Computed values

MS1 run on SrTl, (110) film, about 8 Å thick finished: calculated band gap = 0.00 eV
LDA run on Al₃In₂GaSe₆ in Cm finished: calculated band gap = 1.31 eV
PBEsol run on Cu₂SnS₃ in Cmc2₁, (100) facet, thickness t = 17.0 Å (remark: doubtful: the gap is so narrow that the bands may be crossed or inverted) finished: calculated band gap = 0.08 eV
HISS run on Rb₂KRhF₆ in Fm3̄m, (110) facet, thickness t = 12.6 Å finished: calculated band gap = 5.60 eV
r2SCAN run on ordered AlAs₀.₅Sb₀.₅ in P3m1, (112̄0) facet, thickness t = 10.4 Å finished: calculated band gap = 1.44 eV
rMS-RPBEl run on PbSnSSe in R-3m finished: calculated band gap = 0.00 eV
r²SCAN+SOC run on MoRh₄Pt₄ in I4/mmm, (100) facet, thickness t = 8.2 Å finished: calculated band gap = 0.00 eV
N12-SX run on Mg₂CdSe₃ in Cc, (010) facet, thickness t = 6.3 Å finished: calculated band gap = 3.24 eV
TASK run on BaSr₂Si₃O₉ in R3m finished: calculated band gap = 6.43 eV
HSE06+D3(BJ) run on AgP₂VS₆ in P2/c, two-dimensional structure, number of layers: 1 (remark: not the ground state) finished: calculated band gap = 1.64 eV
vdW-DF-C09 run on LaYIrGa, (010)-cut slab, thickness ≈ 10 Å, indices referred to the ordered cell, Sn substituted for the outermost Ga finished: calculated band gap = 0.00 eV
HSE06 run on Au4Si in I-42m, (110) surface, 15.9 Å film finished: calculated band gap = 0.00 eV
r2SCAN run on Li3CeSb2 in P-3m1, (10-10) surface, 7.9 Å film finished: calculated band gap = 0.62 eV
TASK run on NaAuC₂ in P6̄m2 finished: calculated band gap = 2.81 eV
OFR2 run on ZrSnSe4 in Imm2 finished: calculated band gap = 0.41 eV
HSE06 run on Ba₄Ca₅Se₃Te₆ in C2 finished: calculated band gap = 2.33 eV
LDA run on Ca₃Ag₃As₂Sb in P6̄2m, (101̄0) facet, thickness t = 12.5 Å finished: calculated band gap = 0.00 eV
PBEsol run on Ti₅NbIr₆ in Immm finished: calculated band gap = 0.00 eV
r2SCAN run on FeZn in P4/mmm, (110) facet, thickness t = 10.7 Å finished: calculated band gap = 0.00 eV
HISS+SOC run on CsPtF6, (11-20) film, about 8 Å thick (on the ordered crystal's own axes) finished: calculated band gap = 0.00 eV
HSE06 run on Ti2FePtSb2 in I-42d, (110) surface, 6.4 Å film finished: calculated band gap = 0.71 eV
HSE06 run on Tl₂GeF₆ in Fm3̄m, (110) facet, thickness t = 6.0 Å finished: calculated band gap = 6.15 eV
r2SCAN run on AuSnSb₂ in Cmmm finished: calculated band gap = 0.00 eV
HSE06 run on cubic perovskite PbGeO₃ finished: calculated band gap = 0.92 eV [measured: PbGeO3 (phase not stated): optical gap 3.94 eV (powder, nanostructure, flower-like microstructures of nanorods 100-300 nm wide, optical absorption edge)]